| Crystal | Space group | System | Functional | Result |
|---|---|---|---|---|
| SrCaBr2 | R-3m | - | vdW-DF3-opt2 | volume 38.1 Å³/atom |
| NaScO2 | R-3m | at 12 gigapascals | HISS | lowest optical phonon at the zone centre (negative if imaginary) -499.2 cm⁻¹ |